compound	space group	theory	remark	net spin moment [μB/atom]
B1 Ca2 F1 N2	Pnma	r2SCAN meta-GGA	-	0.00
Pd1 Zr3	Cmcm	r2SCAN meta-GGA	-	0.00
Ca3 In1 Pt2	Fd3̄m	r2SCAN meta-GGA	-	0.08
Se2 V1	R3m	r2SCAN+rVV10	the magnetic order is undecided	0.00
Zr8NbSi7O32	I-4	PBE0	the magnetic order is undecided	0.02
Ba1 In1 O6 Sb1 Sr1	F4̄3m	r2SCAN+rVV10	-	0.00
Fe1 O12 P3 Sn1 Ti1	R3c	r2SCAN+U	-	0.00
K2Ba2Pt	P-3m1	r2SCAN+rVV10	-	0.00
Cd1 Mg2 S5 Zn2	Cmc2₁	HSE06 hybrid DFT	-	0.00
Ti2MoGe2	P4/mbm	r2SCAN meta-GGA	-	0.00
Ce2 Pb1 Pd2	P4/mbm	r2SCAN meta-GGA	-	0.00
Ir1 Li1 Sn4	I4/mcm	r2SCAN+rVV10	-	0.00